Computed values

Calculations on a C atom (in C7H12HfNO; bonded to 3 H and N; one of 2 alike) of the adsorbed product of the step O-Hf(C5H5)(NMe2)2* + H2O → O-Hf(C5H5)(NMe2)(OH)* + HNMe2 (earlier: HfCp(NMe2)3 binds at O-H and loses NMe2 as HNMe2) on OH-terminated α-cristobalite SiO2(101) bearing 4.9 single Si–OH groups per square nanometer (coverage 0.61 per nm²) with HSE06 ΔSCF on r2SCAN+rVV10 geometries (remark: not checked against measurements; the product may have lower forms) yield a shift in C 1s core-electron binding energy (CEBE) from C coordinated to 3 H and one N in an isolated HfCp(NMe2)3 molecule of 0.27 eV.

With r2SCAN on HSE06 geometries, we obtain for Al on Ga's site next to Zn on Ga's site in InGaZnO4 [P2/m] (Ga and Zn ordered in rows, charge 0, spin 1/2, about Cs symmetry, nucleus: Zn with 4 O at 1.94 to 1.99 Å, part of the defect, 2.54 Å from the atom with the most spin) a ⁶⁷Zn quadrupolar coupling constant CQ of 8.17 MHz and a Voronoi atomic spin population ρ of 0.022 electrons.

With harmonic transition-state theory on optB88-vdW//rev-vdW-DF2, we obtain for the elementary step *CO → *C + *O on Ru(0001) in the presence of 5.9 preadsorbed CO per nm² (1.02 nm² cell) (remark: the same calculation in rev-vdW-DF2 missed its lab check on clean surfaces' barriers; any barrier to entering the layer is left out) a log10 of the unblocked reaction probability per gas-surface encounter at 300 °C (no blocking by the layer) of -5.8.